Computed values

Task: estimate the DFT-PBEsol result for a sheet of CdSe.
Answer: calculated smallest direct gap 1.551 eV

Q: What does DFT-PBE give for hexagonal potassium zinc selenide (K6ZnSe4) (P6_3mc)?
A: The calculated smallest direct gap is 1.691 eV.

Task: estimate the r2SCAN+rVV10 result for trigonal hafnium zirconium sulfide (Hf3ZrS8) (P-3m1).
Answer: calculated smallest direct gap 1.834 eV

Q: What does DFT-HSE06 give for tetragonal lutetium oxide iodide (P4/nmm)?
A: The calculated smallest direct gap is 4.443 eV.

Q: What does HSE06@PBE give for trigonal Mo2SeTe3 (P3m1) (biaxially strained by -1.2% in the (0001) plane)?
A: The calculated smallest direct gap is 1.490 eV.

Q: What does DFT (LDA) give for a sheet of HfS2?
A: The calculated smallest direct gap is 1.850 eV.

When BaO (NaCl type, Fm-3m) at ambient pressure is measured, the smallest direct gap is 3.98 eV (single crystal, 2 K, direct gap at X point).
Q: What does PBE0@PBE give for rock-salt BaO (Fm-3m) (at 2 GPa)?
A: The calculated smallest direct gap is 4.220 eV.

Q: What does PBE+SOC give for löllingite-type ruthenium diarsenide (+1.5% axial strain in the [010] direction)?
A: The calculated smallest direct gap is 0.773 eV.